First-principles data

Formula  Symmetry  Method  Remark  Formation energy [eV/atom]  experiment
orthorhombic Al1 B2 Ga1 N4  Amm2  PET-OMAD-S (machine-learned potential)  -  -0.9  -
hexagonal dicobalt silicide  P-62m  rMS-RPBEl  -  -0.4  Co2Si (Pnma): formation enthalpy = -115 kJ/mol (298 K)
monoclinic AgCdAlSe$_3$ (silver cadmium aluminum selenide)  Cm  PET-OMat-S (machine-learned potential)  -  -0.6  -
orthorhombic ordered Zr$_{1.5}$Ti$_{0.5}$N  Amm2  GGA-PBEsol  -  -1.4  -
trigonal Co-Ni-Cu-Al compound CoNiCuAl$_3$  P3m1  HSE06 hybrid DFT  doubtful: it includes the strain energy of another functional's geometry  -0.4  -
tetragonal Sr$_2$AlO$_4$ (strontium aluminum oxide)  I4/mmm  DFT-LDA  -  -3.1  -
orthorhombic Sr$_2$MgSb$_2$ (strontium magnesium antimonide)  Cmc2$_1$  PET-OMat-S (machine-learned potential)  -  -0.9  -
rhombohedral ordered Al$_{0.5}$In$_{1.5}$O$_3$  R3  r2SCAN meta-GGA  -  -2.2  -